DFT results

HSE12s gives Ti4CuAl3 (P4/mmm) a density of states within about 0.2 eV of the Fermi energy of 0.546 states/eV per atom. MACE-MPA-0 (machine-learned potential) predicts that Al2Ga2As3Sb (Cmm2) has a wavenumber of the lowest-lying optical phonon at the Brillouin zone centre (negative if imaginary) of 68.68 1/cm. r²SCAN predicts that SnMoS4 (I-4) has a formation energy per atom of -0.40 eV atom⁻¹. PET-OMat-S (machine-learned potential) gives Al4CoPtRh2 (R-3m) a volume per atom of 13.4 A^3/atom. MS0 predicts that HfTe2 (P6_3mc) (+1% biaxial strain in the (0001) plane) has a density of states within about 0.2 eV of the Fermi energy of 0.223 states/eV per atom. PET-OMAD-S (machine-learned potential) predicts that ZnAl2Se4 (P-42m) has a κl,avg (300 K) of 9.415 W/mK, a κL (⊥ c, 300 K) of 10.36 W/mK, a lattice contribution to the c-axis thermal conductivity at 300 K of 7.526 W/mK and an average κL at 300 K (isotopically pure) of 9.861 W/mK. GGA-PBEsol gives β′-MoO3 (+2% biaxial strain in the (001) plane) (remark: doubtful) an average high-frequency dielectric constant of 5.929 and a long-wavelength index of refraction (isotropic average) of 2.435. In experiments on unstrained MoO3 (Pnma), the electronic permittivity is 5.31 and the refractive index is 2.3. OFR2 predicts that CuPt (P4/mmm) has a density of states within about 0.2 eV of the Fermi energy of 1.005 states/eV per atom and an average band velocity magnitude at EF of 3.748 10⁵ m/s. HSE predicts that InCoSi (P2_1/m) has a wavenumber of the lowest-lying optical phonon at the Brillouin zone centre (negative if imaginary) of 107.0 1/cm. HSE predicts that InGa4Al3As8 (R3m) has a formation energy per atom of -0.50 eV atom⁻¹. GGA-PBEsol predicts that InAuTi (F-43m) has a stiffness matrix element C44 of 56.90 GPa, a ν_VRH of 0.328, a longitudinal wave velocity of the polycrystalline aggregate of 4.299 km/s, an isotropic aggregate VS of 2.174 km/s and an elastic-constant Debye temperature TD of 266.1 K. GW (G0W0 from PBEsol) gives ZnO (F-43m) a calculated band gap of 1.71 eV. In the lab, it shows a band gap of 3.27 eV (zinc blende). PET-OMat-S (machine-learned potential) gives ZnRhIrTa (I-4m2) a volume per atom of 15.0 A^3/atom. r²SCAN gives Sn2PbZnP3Sb (P1) (-1% biaxial strain in the (100) plane) a volume per atom of 27.3 A^3/atom. HSE gives Ge2Sn2Si3C (Amm2) a volume per atom of 21.4 A^3/atom. HSE predicts that Hg4MgSSe4 (R3m) has a calculated band gap of 0.30 eV. PET-OMat-S (machine-learned potential) predicts that InSc6N7 (R-3) has a volume per atom of 11.7 A^3/atom. GGA-PBEsol predicts that BiLaK2Te4 (P2/m) has a wavenumber of the lowest-lying optical phonon at the Brillouin zone centre (negative if imaginary) of 32.58 1/cm, an average high-frequency dielectric constant of 8.367 and a long-wavelength index of refraction (isotropic average) of 2.893. GAM predicts that RhFeZr2 (P4/mmm) has a formation energy per atom of -0.35 eV atom⁻¹. Stillinger-Weber (force field) predicts that ZnHg2CdTe4 (P-4m2) (-1% biaxial strain in the (110) plane) (remark: without LO-TO splitting) has an ω_max(Γ) of 258 1/cm. r²SCAN predicts that CuLa3Ge3 (Imm2) (-2% biaxial strain in the (001) plane) (remark: without LO-TO splitting) has an ω_max(Γ) of 239 1/cm. GW (G0W0 from PBE) predicts that B1 MgSe (+5.4% shear strain between [110] and [001]) has a calculated minimum direct energy gap of 3.547 eV. As measured, unstrained MgSe (zinc blende, F-43m) has a band gap of 4.05 eV (300 K). r2SCAN+rVV10 predicts that PbSnGe2 (Pmc2_1) (-0.8% biaxial strain in the (001) plane) has a density of states within about 0.2 eV of the Fermi energy of 0.070 states/eV per atom, a total energy per atom referenced to zero strain of 1.433 meV atom⁻¹ and a direction-averaged in-plane stress σip (positive for tension) of -0.962 GPa. HSE gives ZrVCN (P4/nmm) (remark: doubtful: it includes the strain energy of another functional's geometry) a formation energy per atom of -1.11 eV atom⁻¹.